First-principles data

unsupported (-111) nanosheet comprising 6 cationic layers of m-Hf<sub>0.5</sub>Zr<sub>0.5</sub>O<sub>2</sub> (P21/c), plane-by-plane Hf–Zr alternation, no passivation, Zn_Hf ×1 and V_O ×1 per 44 Å², dopants in the second cation plane by r²SCAN on r²SCAN+rVV10 geometries (remark: the same calculation in r2SCAN+rVV10 missed its lab check) → segregation energy relative to the film midplane, with E<sub>seg</sub> < 0 meaning segregation is favourable -0.424 eV per Zn
unsupported (-111) nanosheet comprising 6 cationic layers of m-ZrO<sub>2</sub> (P21/c), bare slab, 1 Zn_Zr + 1 V_O per 44 Å² cell, Zn in the 2nd cation layer by r²SCAN on r²SCAN+rVV10 geometries (remark: the same calculation in r2SCAN+rVV10 missed its lab check) → segregation energy relative to the film midplane, with E<sub>seg</sub> < 0 meaning segregation is favourable -0.518 eV per Zn
(100)-cut slab of B1-MgO (Fm-3m) with 7 cationic layers and vacuum on both sides, 3×3 cell with bare faces: 1 Zn substituted for Mg, 79 Å² cell, dopant layer = 2nd cation layer from the surface by one-shot HSE06 on r²SCAN+rVV10 orbitals and geometries (remark: the same calculation in r2SCAN+rVV10 missed its lab check) → segregation energy relative to the film midplane, with E<sub>seg</sub> < 0 meaning segregation is favourable -0.041 eV per Zn